First-principles data

| Formula | Symmetry | System | Theory | Remark | Result |
|---|---|---|---|---|---|
| In3Al2P4As | Imm2 | - | PET-OMAD-S (machine-learned potential) | - | Debye temperature from elastic constants 323.1 K |
| cubic TiTaWAl | F-43m | - | GGA-PBEsol | without LO-TO splitting | ω<sub>max</sub>(Γ) 324 cm-1 |
| orthorhombic CoCuAu<sub>8</sub> | Cmmm | - | LDA | not the ground state; doubtful | density of states within about 0.2 eV of the Fermi energy 0.777 states/eV per atom |
| monoclinic C<sub>2</sub>HgN<sub>2</sub>S<sub>2</sub> | C2/m | - | DD-RSH-CAM | - | calculated E<sub>gap</sub> 4.8 eV |
| SnPbGe2 | Pmc21 | - | AM05 | - | calculated E<sub>gap</sub> 0.0 eV |
| tetragonal Ag<sub>2</sub>CdGeS<sub>4</sub> | I-42m | - | PET-OMat-S (machine-learned potential) | - | cell volume per atom 24 Å³/atom |
| tetragonal Ru<sub>2</sub>FePd<sub>5</sub> | I4/mmm | - | BEEF-vdW | not the ground state | cell volume per atom 15 Å³/atom |
| tetragonal Ca<sub>2</sub>PdN<sub>2</sub> | I4/mmm | - | SevenNet-l3i5 (machine-learned potential) | - | formation energy from the elements -0.6 eV atom⁻¹ |
| triclinic Ag<sub>2</sub>InGaSeTe<sub>3</sub> | P1 | at p = 6 GPa | HSE | - | calculated E<sub>gap</sub> 1.4 eV |
| tetragonal MgInZr<sub>8</sub>Ag<sub>2</sub> | I4/mmm | using the MgInZr<sub>8</sub>Cu<sub>2</sub> cell parameters | GGA-PBEsol | - | density of states within about 0.4 eV of the Fermi energy 0.858 states/eV per atom |
| BaZnOSe | P63mc | - | GGA-PBEsol | - | cell volume per atom 22 Å³/atom |
| cubic ordered Zn<sub>0.25</sub>Cd<sub>0.75</sub>Se | P-43m | - | r²SCAN | - | maximum zone-centre phonon frequency ω<sub>max</sub> of the modelled cell 212.7 cm-1 |
| In2Al4N3Sb3 | P3m1 | - | r²SCAN | - | formation energy from the elements -0.1 eV atom⁻¹ |
| tetragonal Ti<sub>2</sub>PdSb<sub>3</sub> | P-4m2 | - | PET-OMAD-S (machine-learned potential) | - | cell volume per atom 20 Å³/atom |
| trigonal BaTiTa<sub>2</sub>O<sub>8</sub> | P-3m1 | using the BaTiV<sub>2</sub>O<sub>8</sub> cell parameters | DD-r2SCANH | - | calculated E<sub>gap</sub> 5.8 eV |
| rhombohedral HgZn<sub>3</sub>Se<sub>2</sub>Te<sub>2</sub> | R3m | - | PET-OMat-S (machine-learned potential) | - | formation energy from the elements -0.4 eV atom⁻¹ |